crystal & space group & system & functional & remark & result \\
\hline
InGaS3 & R3c & (11-20) surface, 12.7 Å film & HSE06@PBE & - & VBM depth below vacuum 7.30 eV \\
SrAlInS4 & Ama2 & - & PET-OMat-S+D3(BJ) (machine-learned potential) & - & Hill shear modulus 22.91 GPa; polycrystalline Young's modulus (Hill) 57.32 GPa; highest Γ-point phonon frequency of the simulation cell 463.3 cm⁻¹; mixing energy relative to SrIn2S4 and SrAl2S4 in the Cccm structure 6.766 meV per atom; Poisson's ratio (Hill) 0.251; longitudinal sound speed in the polycrystalline material 4.421 km/s \\
trigonal ordered AlP0.5As0.5 (11-20) surface & P3m1 & 9.8 Å thin film & hybrid DFT (HSE06) & - & theoretical electronic band gap 2.34 eV \\
NaLaOSe & R3m & Cl substituting for Se, 1 in 13 & MACE-MPA-0 (machine-learned potential) & - & substitution energy -0.92 eV \\
tetragonal ruthenium nickel silicide (RuNiSi4) & P4/mmm & (101)-oriented surface, 6.4 Å thin film & DFT (PBE) & doubtful: it includes the strain energy of another functional's geometry & surface energy γ 1.10 J/m2 \\
TaWMo2P4 & Amm2 & neutral Mo vacancy (site 1 of 2), 24-atom cell, from the pure elements & DFT (r2SCAN) & doubtful: it includes the strain energy of another functional's geometry & defect formation energy 2.02 eV \\
cubic ordered Ta3Ge0.5Si0.5 & Pm-3 & indium atom occupying a silicon lattice site (In(Si)), 1 out of 4 & LAK & - & average DOS within approximately ±0.4 eV of the Fermi level 0.795 states/eV per atom \\
trigonal ordered BiTe0.5Se0.5 & P3m1 & - & PBEsol+D3(BJ) & - & theoretical HOMO-LUMO energy gap ΔEHL 0.162 eV \\
laurite (RuS2) & - & bromine atom occupying a sulfur lattice site (Br(S)), 1 out of 16 & DFT (PBEsol) & doubtful & net spin magnetization integrated over the cell 0.302 μB; highest spin moment of any atom 0.068 μB \\
monoclinic ordered Sc0.6Al0.4N & C2/m & - & SevenNet-0+D3(BJ) (machine-learned potential) & without LO-TO splitting & highest phonon wavenumber at q = 0 (without LO–TO splitting) 709 cm⁻¹ \\
monoclinic ordered Si2.5Ge0.5C2 & Cm & neutral carbon vacancy (V(C)) (site 2 of 2), 30 atoms per supercell & DFT (PBE) & - & average DOS within approximately ±0.4 eV of the Fermi level 0.105 states/eV per atom \\
cooperite (PtS) & - & (101)-oriented surface, 9.0 Å thin film & DFT (r2SCAN) & - & average nearest-neighbor distance ⟨dNN⟩ 2.272 Å; slab thickness d between the centres of the outermost atoms 7.465 Å; minimum interatomic distance 2.223 Å \\